Calculated properties

With CHGNet 0.3.0 (machine-learned potential), we obtain for Li6NBr3 (I4/m) (-4.5% uniaxial strain along [100]) an elastic strain energy of 1.531 meV atom⁻¹ and a uniaxial normal stress (compression negative) of -0.590 GPa.

Calculations on monoclinic CoNi₃Si₄ (Pm, monoclinic) (ε_[010] = +1%, uniaxial) with CHGNet 0.3.0 (machine-learned potential) (remark: doubtful: it relaxed to a cell whose proportions differ from the given one's by over 8%) yield an elastic strain energy of 0.207 meV atom⁻¹ and a uniaxial normal stress (compression negative) of 0.695 GPa.

Calculations on tetragonal Ba₂SrPbHf₄O₁₂ (I4/mmm, tetragonal) (ε_[100] = -2.4%, uniaxial) with PET-OMat-S (machine-learned potential) yield an elastic strain energy of 6.187 meV atom⁻¹ and a uniaxial normal stress (compression negative) of -5.703 GPa.

Calculations on rhombohedral Hf₃Zr₂N₅ (R-3m, rhombohedral) (ε_[010] = +1.5%, uniaxial) with PET-OMat-S (machine-learned potential) yield an elastic strain energy of 2.484 meV atom⁻¹ and a uniaxial normal stress (compression negative) of 4.460 GPa.

With PET-MAD-S 1.6 (machine-learned potential), we obtain for a sheet of TaMoTe4 (+2% biaxial strain in its plane) an elastic strain energy of 8.197 meV atom⁻¹ and an avg. in-plane σ2D (tension > 0) of 1.691 N/m.

With GGA-PBE, we obtain for Y3Sc4N7 (Cm) (-2% biaxial strain in the (001) plane) an elastic strain energy of 14.02 meV atom⁻¹ and an average of the two in-plane principal stresses (tension taken as positive) of -8.669 GPa.

With PET-OMat-S (machine-learned potential), we obtain for tetragonal Pt₂NCl (P-4m2, tetragonal) (ε_biax = +1.6% in the (001) plane) an elastic strain energy of 3.079 meV atom⁻¹ and an average of the two in-plane principal stresses (tension taken as positive) of 1.886 GPa.

With PBE+D3(BJ)-ATM, we obtain for rhombohedral SnZrO₃ (R3m, rhombohedral) (ε_biax = -1% in the (0001) plane) an elastic strain energy of 2.437 meV atom⁻¹ and an average of the two in-plane principal stresses (tension taken as positive) of -2.669 GPa.

Calculations on monoclinic RhSi (P2₁/c, monoclinic) (ε_biax = -0.5% in the (100) plane) with PET-OMAD-S (machine-learned potential) yield an elastic strain energy of 0.823 meV atom⁻¹ and an average of the two in-plane principal stresses (tension taken as positive) of -1.964 GPa.

Calculations on AlN (ε_[11-20] = +0.8%, uniaxial) with PET-OMAD-S (machine-learned potential) yield an elastic strain energy of 0.653 meV atom⁻¹ and a uniaxial normal stress (compression negative) of 2.461 GPa.

With PET-OMat-S (machine-learned potential), we obtain for monoclinic Co₂Ag₃Cu (P2/m, monoclinic) (shear strain of +1.5% between the [100] and [010] directions) an elastic strain energy of 0.409 meV atom⁻¹ and a shearing stress of 0.587 GPa.

Calculations on a sheet of InB₂N₃ (uniaxial strain εyy = +1.5%, y in-plane and ⊥ shortest lattice vector) with GGA-PBE yield an elastic strain energy of 3.743 meV atom⁻¹ and a 2D uniaxial stress σ (positive in tension) of 2.392 N/m.

With PET-OMAD-S (machine-learned potential), we obtain for tetragonal In₂GaPSb₂ (I-4m2, tetragonal) (ε_[001] = -1%, uniaxial) an elastic strain energy of 0.426 meV atom⁻¹ and a uniaxial normal stress (compression negative) of -0.449 GPa.

Calculations on trigonal InAl₂As₃ (P3m1, trigonal) ((0001) biaxial strain, ε∥ = -3%, ε⊥ = 0) with GFN1-xTB (tight binding) yield an elastic strain energy of 19.58 meV atom⁻¹ and an average of the two in-plane principal stresses (tension taken as positive) of -4.924 GPa.

Calculations on a sheet of Sn₂CO₂ (strained +1.5% along both in-plane axes) with GGA-PBEsol yield an elastic strain energy of 3.328 meV atom⁻¹ and an avg. in-plane σ2D (tension > 0) of 1.634 N/m.

Calculations on Ti4NbN5 (R-3m) (+0.75% uniaxial strain along [11-20]) with PET-MAD-S 1.6 (machine-learned potential) yield an elastic strain energy of 0.468 meV atom⁻¹ and a uniaxial normal stress (compression negative) of 2.164 GPa.

With MACE-MPA-0 (machine-learned potential), we obtain for monoclinic TiNiGeSi (Pm, monoclinic) (ε_biax = +0.8% in the (001) plane) an elastic strain energy of 0.853 meV atom⁻¹ and an average of the two in-plane principal stresses (tension taken as positive) of 1.183 GPa.

With GGA-PBE, we obtain for orthorhombic InGaPAs (Pmm2, orthorhombic) ((100) biaxial strain, ε∥ = +1%, ε⊥ = 0) an elastic strain energy of 1.974 meV atom⁻¹ and an average of the two in-plane principal stresses (tension taken as positive) of 1.313 GPa.

Calculations on cubic SrTiO₃ (Pm-3m, cubic) (ε_[111] = +2.25%, uniaxial) with GGA-PBE yield an elastic strain energy of 4.946 meV atom⁻¹ and a uniaxial normal stress (compression negative) of 5.904 GPa.

Calculations on monoclinic HfTiO₄ (P2₁/m, monoclinic) (ε_[010] = +1.2%, uniaxial) with GGA-PBEsol yield an elastic strain energy of 0.795 meV atom⁻¹ and a uniaxial normal stress (compression negative) of 2.268 GPa.

Calculations on Pb3STe2 (I4/mmm) (+2.4% uniaxial strain along [001], other dimensions held) with GGA-PBEsol yield an elastic strain energy of 6.235 meV atom⁻¹ and a uniaxial normal stress (compression negative) of 2.554 GPa.

Calculations on MgZnO2 (P4/mmm) (-3% uniaxial strain along [110]) with GGA-PBE yield an elastic strain energy of 6.237 meV atom⁻¹ and a uniaxial normal stress (compression negative) of -7.017 GPa.

With MACE-MPA-0 (machine-learned potential), we obtain for monoclinic InGaAl₂O₆ (Cm, monoclinic) (ε_biax = +4.5% in the (010) plane) an elastic strain energy of 41.13 meV atom⁻¹ and an average of the two in-plane principal stresses (tension taken as positive) of 12.16 GPa.

Calculations on SiGe (P63mc) (-4.5% biaxial strain in the (11-20) plane, other dimensions held) with GGA-PBEsol yield an elastic strain energy of 60.21 meV atom⁻¹ and an average of the two in-plane principal stresses (tension taken as positive) of -10.81 GPa.

Calculations on wurtzite ZnS (P6₃mc, hexagonal) (ε_biax = +1% in the (0001) plane) with PET-MAD-S 1.6 (machine-learned potential) yield an elastic strain energy of 1.816 meV atom⁻¹ and an average of the two in-plane principal stresses (tension taken as positive) of 1.469 GPa.

With SevenNet-0 (machine-learned potential), we obtain for monoclinic InGa₃As₂Sb₂ (Pm, monoclinic) (shear strain of +1.12% between the [001] and [010] directions) an elastic strain energy of 0.199 meV atom⁻¹ and a shearing stress of 0.201 GPa.

With optB88-vdW, we obtain for ZrCl4 (P2/c) (-3% uniaxial strain along [100], other dimensions held) an elastic strain energy of 2.839 meV atom⁻¹ and a uniaxial normal stress (compression negative) of -1.236 GPa.

With CHGNet 0.3.0 (machine-learned potential), we obtain for tetragonal Sn₅SSeTe₃ (I4mm, tetragonal) (ε_biax = +3% in the (110) plane) an elastic strain energy of 3.327 meV atom⁻¹ and an average of the two in-plane principal stresses (tension taken as positive) of 0.412 GPa.

Calculations on monoclinic GaB₅P₆ (Cm, monoclinic) (ε_biax = +0.75% in the (001) plane) with MACE-MPA-0 (machine-learned potential) yield an elastic strain energy of 1.298 meV atom⁻¹ and an average of the two in-plane principal stresses (tension taken as positive) of 2.131 GPa.

With GGA-PBE, we obtain for monoclinic HfNbN₂ (C2/m, monoclinic) (+2.4% [100] uniaxial strain, lateral dimensions fixed) (remark: doubtful) an elastic strain energy of 9.558 meV atom⁻¹.

With LDA, we obtain for monoclinic ZnCd₂Hg₃S₃Te₃ (Cm, monoclinic) (ε_biax = +1% in the (001) plane) an elastic strain energy of 1.632 meV atom⁻¹ and an average of the two in-plane principal stresses (tension taken as positive) of 0.931 GPa.

Calculations on hexagonal In₄O₄SeS (P-6m2, hexagonal) (ε_biax = -1% in the (0001) plane) with LDA yield an elastic strain energy of 2.164 meV atom⁻¹ and an average of the two in-plane principal stresses (tension taken as positive) of -2.172 GPa.